Formula & Symmetry & System & Functional & Remark & ¹⁷O HFC principal value A_ii (lowest in magnitude) [MHz] & ¹⁷O HFC principal value A_ii (second largest in magnitude) [MHz] & ¹⁷O HFC principal value A_ii (greatest in magnitude) [MHz] & Core-polarization contribution to the ¹⁷O isotropic hyperfine coupling constant [MHz] \\
\hline
sinoite (N₂OSi₂) & - & oxygen-on-nitrogen antisite defect, charge -2, spin 1/2, about C1 symmetry, nucleus: O with 2 Si at 1.61 to 1.71 Å, 3.65 Å from the atom with the most spin & HSE06 & this charge is never the stable one & -46.8 & -47.1 & -54.7 & 0.88 \\
monoclinic O₂Zr & - & nitrogen interstitial defect, charge +2, spin 1/2, about C1 symmetry, nucleus: O with 1 N at 1.35 Å and 3 Zr at 2.24 to 2.46 Å, 1.35 Å from the atom with the most spin & HSE06 & - & 8.29 & 10.7 & -70.8 & 20.0 \\
monoclinic GaInO₄Zn & No. 10 & hafnium–oxygen complex (Hf_In–Oᵢ), Ga and Zn ordered in rows, charge +2, spin 1/2, on the In site with 6 O at a mean 2.19 Å, about Cs symmetry, nucleus: O with 1 O at 1.32 Å, 1 Ga at 2.22 Å and 1 Hf at 2.30 Å, part of the defect and with the most spin & HSE06 & - & 45.2 & 48.4 & -227 & 76.1 \\
α-quartz SiO2 & P3221 & interstitial Au, charge +2, spin 1/2, about C2 symmetry, nucleus: O with 2 Si at 1.57 to 1.64 Å, 4.17 Å from the atom with the most spin, mean of 2 alike & HSE06 & - & 0.55 & 0.84 & -2.64 & 0.92 \\
bixbyite In₂O₃ & - & nitrogen–hydrogen complex (N_O–Hᵢ), charge +1, spin 1/2, about C1 symmetry, nucleus: O with 4 In at 2.15 to 2.23 Å, 2.82 Å from the atom with the most spin & HSE06 & this charge is never the stable one & -4.90 & -5.25 & -27.8 & 6.22 \\
wurtzite ZnO & P63mc & Ru on Zn's site, charge +3, spin 1/2, about Cs symmetry, nucleus: O with 4 Zn at 1.93 to 1.99 Å, 3.95 Å from the atom with the most spin, mean of 2 alike & HSE06 & - & -1.57 & -1.62 & -5.36 & 0.88 \\
monoclinic HfO₄Zr & No. 7 & titanium dopant on a hafnium site, polar orthorhombic phase, Hf and Zr in alternate (001) planes, charge -1, spin 1/2, about C1 symmetry, nucleus: O with 1 Ti at 2.06 Å, 1 Zr at 2.09 Å and 1 Hf at 2.11 Å, 2.06 Å from the atom with the most spin & HSE06 & - & -0.35 & 5.41 & 6.45 & 0.23 \\
rutile TiO2 & P42/mnm & vacancy of Ti, charge 0, spin 1, about C1 symmetry, nucleus: O with 2 Ti at 1.79 to 1.81 Å, 2.45 Å from the atom with the most spin & HSE06 & the state is in doubt & -0.44 & -0.74 & -7.25 & 1.62 \\